TlAgI2 (I4/mcm); DD-RSH-CAM with spin-orbit coupling; theoretical excess of the least direct gap over the band gap by DD-RSH-CAM 0.00 eV
chalcopyrite BeSiAs2; DD-RSH-CAM with spin-orbit coupling; theoretical excess of the least direct gap over the band gap by DD-RSH-CAM 0.02 eV
CsAgBr2 (Cmcm); DD-RSH-CAM with spin-orbit coupling; theoretical excess of the least direct gap over the band gap by DD-RSH-CAM 0.40 eV
RbSCN (rubidium thiocyanate) (Cm); DD-RSH-CAM with spin-orbit coupling; theoretical excess of the least direct gap over the band gap by DD-RSH-CAM 0.00 eV